Crystal & Symmetry & Case & Functional & Remark & Surface energy γ [J/m^2] \\
\hline
(001)-oriented Rb$_3$AsTe$_3$ surface & No. 15 & - & r2SCAN+rVV10 & - & 0.30 \\
(101)-oriented Ga$_2$TaNb$_3$O$_{12}$ surface & No. 65 & - & DFT (r2SCAN) & - & 1.19 \\
Pd2Al2O7 & C2/m & (100) surface & DFT (r2SCAN) & - & 0.57 \\
(01$\bar{1}$2)-oriented rhombohedral FeF$_3$ surface & - & - & r2SCAN+U & - & 0.72 \\
Zn5In18AlO5N19 & Pm & (010) surface & r2SCAN+rVV10 & - & 1.38 \\
(101)-oriented Au$_2$Hg surface & No. 71 & - & r2SCAN+rVV10 & - & 0.81 \\
MgIn4Se7 & C2 & (31-1) surface & DFT (r2SCAN) & - & 0.50 \\
(011)-oriented Nd$_3$MoCr$_2$B$_{12}$ surface & No. 12 & - & DFT (r2SCAN) & - & 2.39 \\
(120)-oriented Ba$_2$PbTiO$_6$ surface & No. 38 & - & DFT (r2SCAN) & - & 1.10 \\
(10$\bar{1}$0)-oriented Mg$_2$GaSbTe$_2$ surface & No. 156 & - & r2SCAN+rVV10 & - & 0.62 \\
(001)-oriented Zr$_8$Tc surface & No. 12 & - & DFT (r2SCAN) & - & 1.53 \\
(010)-oriented Ag$_2$AuGe$_2$Si$_3$P$_6$ surface & No. 8 & - & DFT (r2SCAN) & - & 1.00 \\
Ba2Te7O16 & C2 & (20-1) surface & DFT (r2SCAN) & - & 0.47 \\
(102)-oriented GaSI$_7$ surface & No. 7 & - & DFT (r2SCAN) & - & 0.06 \\
(10$\bar{1}$7)-oriented GeSe$_2$ surface & No. 166 & - & r2SCAN+rVV10 & - & 0.15 \\
Fe2F9 & R32 & (0001) surface & r2SCAN+U & may be polar & 0.35 \\